DFT results

Calculations on an H atom (neighbours In at 1.80 Å (which has 5 O), In at 1.95 Å (5 O); nearest O at 2.52 and 2.75 Å) at an O vacancy holding one H (charge -1; as H on metal; the missing O was bonded to 2 In and 1 Zn; nearest metals In at 2.0 Å, In at 2.1 Å, Zn at 2.7 Å, Zn at 3.5 Å and In at 3.6 Å) in amorphous InGaZnO4 of low density (5.53 g/cm³) with LAK on r²SCAN geometries (remark: such values missed their lab check, which had only other elements; a learned potential made the glass; it may ionize in a larger cell; metals trap two of the electrons, and in HSE06 such forms are almost never as stable as charge +1) yield a C_Q(²H) of 0.082 MHz and an electric field gradient asymmetry parameter of 0.06.